DFT results

1. bulk-phase Cu (Fm-3m), etch reaction Cu(s) + 2 HCl(g) + pyridine(g) → CuCl2(py)(g) + H2(g) (py = pyridine): r2SCAN+rVV10 overall reaction energy per atom removed 0.00 eV